First-principles data

tetragonal Cs2MgSnTe4 [I-42m], substitutional Rb impurity at the Cs site (RbCs), substituted fraction x = 1/8 by DFT (LDA) (remark: doubtful: it includes the strain energy of another functional's geometry) → substitutional energy 0.18 eV